Calculated properties

formula & symmetry & system & theory & energy relative to the unstrained cell [meV/atom] & mean in-plane stress, positive in tension [GPa] \\
\hline
ordered Mg$_{0.25}$Cd$_{0.25}$Hg$_{0.5}$Se & I$\bar{4}$2m, No. 121 & under biaxial strain of +3% in the (110) plane, other dimensions fixed & SevenNet-0 (machine-learned potential) & 15.34 & 2.602 \\